tetragonal perovskite NbKO<sub>3</sub>, Sb replacing Nb, 12.5% Sb-doped / HSE06 (remark: doubtful: the cells may differ in a second way, such as a distortion that only some of them made, so their differences needn't come from the stated change) / calculated largest energy gap near the Fermi level 3.740 eV / calculated gap between the highest occupied and lowest unoccupied levels 3.740 eV
Ba<sub>4</sub>P<sub>2</sub>S in I4<sub>1</sub>/amd, neutral F interstitial, supercell of 28 atoms / r²SCAN / maximum host-atom displacement 0.356 Å
rhombohedral perovskite GaLaO<sub>3</sub> / HSE06 / m<sub>h</sub>* (harmonic average over directions) 1.240 mₑ
Nb<sub>2</sub>O<sub>5</sub> in C2/m, Co replacing Nb, 12.5% Co-doped / SCAN0 / calculated gap between the highest occupied and lowest unoccupied levels 2.655 eV / total spin magnetic moment of the cell 4 μB / largest local magnetic moment (spin contribution) 2.656 μB
TiPdGe in P-6m2, neutral Ge vacancy, 36-atom cell, from the pure elements / r²SCAN / energy of formation 2.78 eV
VW4CN4 in P3m1, As substituting for N (site 4 of 4), 1 in 16 / PBEsol / density of electronic states g(E) within roughly 0.4 eV on either side of the Fermi level 0.360 states/eV per atom
Co<sub>4</sub>YBaP<sub>4</sub> (101) in P4/mmm, 10.6 Å thick film / PBEsol / mean NN distance 2.316 Å / distance between the top and bottom atomic planes of the slab 9.778 Å / shortest nearest-neighbor distance 2.078 Å
MoTi<sub>4</sub>C<sub>4</sub> (001) in I4/m, 6.5 Å thick film / PBEsol+DMFT / largest local d moment surviving at long times in the paramagnet 0.135 μB / highest instantaneous on-site magnetic moment of the d electrons 1.752 μB / effective mass enhancement 1.094
Al<sub>4</sub>Ru<sub>5</sub>Cr (110) in P4/mmm, 8.4 Å thick film / PBEsol / net magnetic moment μ 0.12 μB/atom
W<sub>3</sub>Se<sub>2</sub>Te<sub>4</sub> in P-6m2, I replacing Se, site fraction 1/8 / HSE06 (remark: doubtful) / total spin magnetic moment of the cell 0.500 μB / largest local magnetic moment (spin contribution) 0.192 μB
NiPdCo<sub>4</sub> (010) in Amm2, 3.8 Å thick film / PBEsol / density of electronic states g(E) within roughly 0.2 eV on either side of the Fermi level 1.231 states/eV per atom / spin polarization around the Fermi energy -72.84 % / largest local magnetic moment (spin contribution) 2.017 μB
MgZr2Ir3 in P4/mmm / TM / density of electronic states g(E) within roughly 0.4 eV on either side of the Fermi level 0.522 states/eV per atom
NiRu<sub>3</sub>Y<sub>4</sub> (100) in I4/mmm, 7.1 Å thick film / HISS (remark: doubtful) / density of electronic states g(E) within roughly 0.2 eV on either side of the Fermi level 0.735 states/eV per atom
Tl<sub>2</sub>Li<sub>4</sub>ICl<sub>5</sub> in I-42m / PBEsol / effective mass of electrons 0.53 mₑ
RbO<sub>3</sub> (001) in P2<sub>1</sub>/c, 7.4 Å thick film / PBEsol / mean NN distance 1.717 Å / distance between the top and bottom atomic planes of the slab 6.087 Å / shortest nearest-neighbor distance 1.314 Å
Pb<sub>4</sub>S<sub>2</sub>SeTe in Pmm2, Bi replacing Te, site fraction 1/4 / r²SCAN (remark: doubtful) / energy of substitution 1.49 eV
SrCrNiP2 in I-4m2, (100) surface, 3.8 Å film / PBEsol / net magnetic moment μ 0.41 μB/atom
GaZnAg<sub>2</sub>Ca<sub>4</sub> (11-20) in R-3m, 7.7 Å thick film / MACE-MPA-0 (machine-learned potential) / surface energy per unit area 0.58 J m⁻²
Pd7CuAs2 in I4/mmm / PET-OMAD-S (machine-learned potential) / E<sub>form</sub> -0.26 eV atom⁻¹
CdZn3Se2Te2 in R3m, (11-20) surface, 8.4 Å film / HSE06 / surface energy per unit area 0.26 J m⁻²
BiLaO<sub>4</sub> (001) in C2/c, 10.3 Å thick film / LDA (remark: doubtful: it includes the strain energy of another functional's geometry) / surface energy per unit area 1.13 J m⁻²
GaAl<sub>2</sub>Mn in P4<sub>2</sub>/mnm / PBEsol+SOC / density of electronic states g(E) within roughly 0.4 eV on either side of the Fermi level 0.387 states/eV per atom / largest local magnetic moment (spin contribution) 0.959 μB / max. abs. orbital moment on a single atom 0.010 μB
RhTa in P4/nmm / r²SCAN / E<sub>form</sub> -0.45 eV atom⁻¹
Zn<sub>4</sub>RhIrSi<sub>2</sub> (11-20) in P-6m2, 10.1 Å thick film / LDA (remark: doubtful: it includes the strain energy of another functional's geometry) / surface energy per unit area 2.00 J m⁻²